DFT results

Formula; Space group; Theory; Remark; Formation energy [eV per atom]
BaAl2ZrO6; R32; rev-vdW-DF2; doubtful: it includes the strain energy of another functional's geometry; -3.12
Mg5STe4; R3m, no. 160; GGA-PBE; -; -0.94